Computed values

* HfSr3Ge2O9 in P-3m1, Se_O defect (next to 1 Ge and 1 Hf), on 1 of 27 sublattice sites: HSE (remark: doubtful) substitution energy 5.69 eV
* CsCl-type AlPd, Zr_Pd defect, on 1 of 16 sublattice sites: GGA-PBEsol (remark: doubtful) substitution energy 2.07 eV
* Ge2Si3C3 in Pm, N_C defect (site 1 of 3), on 1 of 12 sublattice sites: SevenNet-l3i5 (machine-learned potential) substitution energy 0.20 eV
* Sn3Zr2S5Se5 in P1, Cl_S defect (site 1 of 5), on 1 of 10 sublattice sites: BLYP (remark: doubtful: it includes the strain energy of another functional's geometry) substitution energy -1.31 eV
* Cu2ZnSiS2Te2 in Fmm2, I substituting for Te, 1 in 8: r²SCAN substitution energy 1.09 eV
* Ta2Zr3HfN6 in Cm, O_N defect (next to 2 Hf, 2 Ta and 2 Zr), on 1 of 18 sublattice sites: r²SCAN+rVV10 (remark: doubtful: it includes the strain energy of another functional's geometry) substitution energy -1.25 eV
* AlGa7P4As4 in P3m1, Si_As defect (site 4 of 4), on 1 of 12 sublattice sites: SevenNet-l3i5+D3(BJ) (machine-learned potential) substitution energy 1.23 eV
* Cr2PdTe4 in I4_1/amd, Ti_Cr defect, on 1 of 8 sublattice sites: HSE (remark: doubtful: it includes the strain energy of another functional's geometry) substitution energy -1.08 eV
* Al2RhRu in Fm-3m, Ir_Rh defect, on 1 of 8 sublattice sites: AM05 (remark: doubtful: it includes the strain energy of another functional's geometry) substitution energy 0.23 eV
* pyrite-type PdN2 in Pa-3, Co_Pd defect, on 1 of 16 sublattice sites: MACE-MPA-0 (machine-learned potential) substitution energy 0.03 eV
* SnAg2Au in P4/mmm, Mg_Ag defect, on 1 of 16 sublattice sites: HSE (remark: doubtful: it includes the strain energy of another functional's geometry) substitution energy -0.81 eV
* TaSe2 in P-6m2, Ru_Ta defect (site 1 of 3), on 1 of 16 sublattice sites: optB88-vdW (remark: doubtful: it includes the strain energy of another functional's geometry) substitution energy 0.87 eV
* Zr2BiNaO6 in R3, Sn_Bi defect, on 1 of 4 sublattice sites: HSE substitution energy 0.50 eV
* Sn3Ge2S2Se8 in P-3m1, P substituting for S, 1 in 6: PET-MAD-S 1.6 (machine-learned potential) (remark: doubtful: it includes the strain energy of another functional's geometry) substitution energy 2.71 eV
* Al5GaAs3Sb3 in Pmm2, Sn_Sb defect (site 1 of 3), on 1 of 6 sublattice sites: PET-OMAD-S (machine-learned potential) substitution energy 1.01 eV
* RbLaTl2Br6 in R3, Sr substituting for Rb, 1 in 4: PET-OMat-S (machine-learned potential) substitution energy -0.65 eV